Calculated properties

Calculations on Hg2Pb2S3Se (R-3m) with DFT-LDA yield a heat of formation of -0.36 eV/atom.

With DFT (PBEsol), we obtain for Al2B4Cr3Mn (Cm) a polycrystalline P-wave velocity of 9.455 km s⁻¹, a v_t (polycrystal) of 5.850 km s⁻¹ and a Debye temperature Θ_D from the average sound velocity of 919.1 K.

With DFT (PBEsol), we obtain for Hf2PZr2 (P-3m1) a bulk modulus B of 110 GPa.

With PET-OMat-S (machine-learned potential), we obtain for CsF5K2Rb2 (C2/m) (-3% uniaxial deformation along [001]) a mean atomic volume of 22.8 Å3/atom.

Calculations on Cu2MoNi (P4/mmm) with DFT-LDA yield a heat of formation of 0.39 eV/atom.

With r2SCAN meta-GGA, we obtain for La4CuIn3 (Pmm2) (+1% uniaxial strain along [010], other dimensions held) a softest optical mode frequency at q = 0 (negative if unstable) of 24.67 1/cm.

With HSE06 hybrid DFT, we obtain for delafossite AgInO2 (R-3m) (-3% uniaxial deformation along [11-20], cell otherwise fixed) an average distance from each atom to its closest neighbor of 2.091 Å, a distance from oxygen to the closest atom in its first coordination shell of 2.070 Å and a largest O–ligand distance in the first coordination shell of 2.178 Å.

Calculations on HgIn4P4Se (R3m) with HSE06 hybrid DFT yield a calculated bandgap energy of 1.03 eV.

With BEEF-vdW, we obtain for Sc3VO4Cl4 (Fmm2) a largest on-site spin moment of 1.838 μB.

Calculations on Mo7Ta (P4/mmm) with r²SCAN+D3(BJ)+SOC yield a mean atomic volume of 15.7 Å3/atom.

Calculations on AgCNS (Pnnm) with HSE06 hybrid DFT yield a largest C–ligand distance in the first coordination shell of 1.158 Å.

With r2SCAN meta-GGA, we obtain for O4W2Zn (Fd-3m) a mean atomic volume of 11.1 Å3/atom.

With HSE06 hybrid DFT, we obtain for AuN2P (I-42d) a calculated bandgap energy of 1.79 eV.

With BLYP+D3(BJ)+SOC, we obtain for SbAsBi6 (R3m) a softest optical mode frequency at q = 0 (negative if unstable) of 23.91 1/cm.

With WC, we obtain for BaFe2O6 (P-31m) (remark: not the ground state) a magnetization M of 0.64 Bohr magnetons per atom.

With DFT (PBEsol), we obtain for AlV2 (I4/mmm) a Debye temperature Θ_D from the average sound velocity of 597.9 K.